## PZT 50/50 in P4/mmm
DFT (PBE) results
elastic modulus C33: 282.3 GPa
elastic modulus C44: 77.06 GPa
Voigt-Reuss-Hill Poisson ratio ν_VRH: 0.283
polycrystalline longitudinal sound velocity: 5.893 km s⁻¹
transverse elastic wave velocity in the polycrystal: 3.241 km s⁻¹
Debye temperature Θ_D from the average sound velocity: 451.1 K

## InScN2 in P4/mmm
DFT (PBEsol) results
elastic modulus C33: 305.3 GPa
elastic modulus C44: 129.5 GPa

## MgSrSi in P4/nmm
DFT (r2SCAN) results
elastic modulus C33: 71.38 GPa
elastic modulus C44: 34.74 GPa
Voigt-Reuss-Hill Poisson ratio ν_VRH: 0.198
polycrystalline longitudinal sound velocity: 5.522 km s⁻¹
transverse elastic wave velocity in the polycrystal: 3.388 km s⁻¹
Debye temperature Θ_D from the average sound velocity: 376.8 K

## SbAlSe2Te in R3m, lattice fixed to that of SbScSe2Te
PBE+D3(BJ) results
elastic modulus C33: 28.75 GPa
elastic modulus C44: 8.94 GPa
Voigt-Reuss-Hill Poisson ratio ν_VRH: 0.320